Simulation summary

Task: estimate the r2SCAN on r2SCAN+rVV10 geometries result for a surface Zr atom (bonded to 6 O, and to O of the adsorbate; 1.6 Å below the adsorbate-free surface's top heavy atom) beside intact adsorbed CF3COOH on (-111)-oriented monoclinic ZrO2 after surface hydroxylation (4.5 × 10¹⁴ OH/cm² in bridging sites) (coverage 0.75 per nm²) (remark: at best metastable, as a reacted form is lower; a bond of the surface opens).
Answer: net Bader charge of the zirconium atom in the ground state 2.63 e and Bader charge of Zr with the core hole (hole charge included) 2.67 e